| Formula | Space group | System | Theory | Remark | Formation energy [eV] |
|---|---|---|---|---|---|
| L-SbOF | - | neutral O monovacancy, 24-atom cell, chemical potentials of the pure elements | MACE-MPA-0+D3(BJ) (machine-learned potential) | - | 4.17 |
| ordered Si$_{0.5}$Ge$_{0.375}$Sn$_{0.125}$ | P3m1, No. 156 | neutral antisite Si on the Sn sublattice, 32-atom cell, chemical potentials of the pure elements | PBEsol | - | -0.40 |
| cuprite (Cu$_{2}$O) | - | neutral O monovacancy, O-rich case, periodic cell with 24 atoms | PBE | doubtful: it includes the strain energy of another functional's geometry | 0.96 |
| TiIrO4 | Cmmm | neutral Ti-on-Ir antisite, 24-atom cell, from the pure elements | PBEsol | - | -6.74 |
| Zr4Al2CN | P-3m1 | neutral C-on-N antisite, 32-atom cell, from the pure elements | LDA | doubtful: it includes the strain energy of another functional's geometry | 2.35 |
| Lu4NiCd | F-43m | neutral Lu vacancy (next to 2 Ni), 24-atom cell, from the pure elements | SevenNet-l3i5+D3(BJ) (machine-learned potential) | - | 2.06 |
| MgAlB4 | Immm | neutral Al vacancy, 24-atom cell, from the pure elements | r²SCAN | - | 2.02 |
| Sc$_{2}$YInAl$_{2}$N$_{6}$ | P1, No. 1 | neutral antisite Y on the Sc sublattice (site 2 of 2), 36-atom cell, chemical potentials of the pure elements | PBE | - | 0.47 |
| LiSr$_{2}$Ge$_{3}$ | Pnnm, No. 58 | neutral antisite Li on the Ge sublattice (4-fold site), 48-atom cell, chemical potentials of the pure elements | PBEsol | - | 1.30 |
| Cu2ZnSnS4 | I-4 | neutral Sn vacancy, 32-atom cell, from the pure elements | LDA | - | 3.15 |
| GeSi2N4 | Pm | neutral Si vacancy (site 1 of 4), 28-atom cell, from the pure elements | RPBE | doubtful: it includes the strain energy of another functional's geometry | 10.52 |
| HfZr3O8 | Amm2 | neutral Zr interstitial, 24-atom cell, from the pure elements | PBE | doubtful: it includes the strain energy of another functional's geometry | 3.87 |